Calculated properties

The complex formed by an O monovacancy and O-site S in m-HfO2 (3-fold Hf-coordinated O site (mean distance 2.08 Å) and 3-fold Hf-coordinated O site (mean distance 2.08 Å), total magnetic moment 0 μB for q = 0 and 1 μB for q = -1, metastable configuration for q = 0) was studied in HSE06 + one-dimensional multiphonon theory (remark: one charge is never the lowest (negative U); such values missed their lab check badly, and real capture can be far faster), where its direct non-radiative multiphonon capture cross-section for electrons at 300 K, defect initially in charge state 0 equals 5.4e-15 cm², its direct non-radiative multiphonon capture cross-section for electrons at 150 K, defect initially in charge state 0 equals 5e-15 cm², its direct non-radiative multiphonon capture cross-section for electrons at 450 K, defect initially in charge state 0 equals 5.7e-15 cm², its direct multiphonon rate coefficient for electron capture at T = 300 K into the defect with initial charge q = 0 equals 5.1e-08 cm³/s and its thermal activation energy of σn near 300 K, electron capture at q = 0 equals 0.00 eV.